First-principles data

* NiCO5 (P1): rVV10 shear modulus (Hill average) 18.20 GPa, Young's modulus (Hill average) 47.09 GPa, Poisson's ratio (Hill average) 0.294
* ScPdGa (P-6m2), neutral Sc-on-Ga antisite, 36-atom cell: PBEsol density of states within about 0.4 eV of the Fermi level 0.661 states/eV per atom
* BaIr<sub>4</sub>Ge<sub>6</sub>(001) surface (I-42m), film 4.5 angstroms in thickness: HSE12 theoretical band gap 0.00 eV
* low-pressure magnesium boron nitride, platinum substituting for magnesium (3-fold site), 1 out of 24: LDA theoretical widest gap near the Fermi level 0.629 eV, theoretical gap between filled and empty levels 0.000 eV
* radium oxide (RaO) (Fm-3m), (110) facet, film 10.0 angstroms in thickness: HSE06 electron affinity 1.19 eV
* SnC (R-3m), (11-20) surface, 3.5 Å film: PBEsol density of states within about 0.2 eV of the Fermi level 0.526 states/eV per atom
* Sc4Rh7Ge6 (Im-3m), Mg substituting for Sc, 1 in 8: r2SCAN lattice constant a 8.115 Å, mean distance from the doped site to its 12 nearest neighbours 2.880 Å, change in volume per atom -0.267 %
* BaVAs2O8 (C2/m): HSE12s largest spin moment on one atom 0.867 μB
* antifluorite magnesium silicide(111) surface, film 11.0 angstroms in thickness: LDA electron affinity 3.03 eV
* Ga<sub>7</sub>AlSb<sub>8</sub> (Pmm2), neutral antisite aluminum on the gallium sublattice (site 3 of 5), 32-atom cell, μ<sub>i</sub> = μ<sub>i</sub>(pure element): r2SCAN+D3(BJ)-ATM formation energy -0.02 eV
* Ba4N2F (R-3m): r2SCAN lattice constant a 3.990 Å, lattice constant c 43.02 Å
* SrAgTeF(100) surface (P4/nmm), film 8.6 angstroms in thickness: PBEsol ionization potential 3.26 eV
* Ir<sub>2</sub>CuZn<sub>5</sub> (I4/mmm), palladium substituting for iridium, 1 out of 8: r2SCAN density of states within about 0.4 eV of the Fermi level 0.331 states/eV per atom
* TiMo<sub>3</sub>S<sub>4</sub>Se<sub>4</sub> (P3m1), neutral sulfur vacancy (site 1 of 4), 36-atom cell, μ<sub>i</sub> = μ<sub>i</sub>(pure element): SCAN+rVV10 (remark: doubtful: it includes the strain energy of another functional's geometry) formation energy 3.46 eV
* CaHfO3 (R-3): HSE06 theoretical smallest direct gap 6.746 eV
* orthorhombic perovskite zinc metagermanate, ruthenium substituting for germanium, 1 out of 8: HSE06 (remark: doubtful: two programs disagree under PBEsol) largest spin moment on one atom 1.308 μB